Calculated properties

[MACE-MPA-0 (machine-learned potential)] BN, carbon replacing nitrogen (C_{N}) in a sheet, on 1 of 16 sublattice sites: substitution energy = 4.3 eV
[DFT-PBEsol] ordered MoSe1.25Te0.75 (P3m1, no. 156), arsenic replacing selenium (As_{Se}) (site 2 of 5), on 1 of 15 sublattice sites (remark: doubtful: it includes the strain energy of another functional's geometry): substitution energy = 1.3 eV